DFT results

amorphous InGaZnO4 of low density (5.53 g/cm³), O atom (bonded to 1 In, 1 Ga and 1 Zn; to 1 In, 1 Ga and 2 Zn without the defect; 2.73 Å from the defect) at an O vacancy (charge +2; the missing O was bonded to 2 In and 1 Ga; nearest metals In at 2.4 Å, In at 2.5 Å, Ga at 2.9 Å, Ga at 3.0 Å and Zn at 3.1 Å) / r²SCAN (remark: such values missed their lab check; a learned potential made the glass) / C_Q (e²qQ/h) of ¹⁷O: 4.78 MHz / quadrupolar asymmetry parameter η_Q: 0.16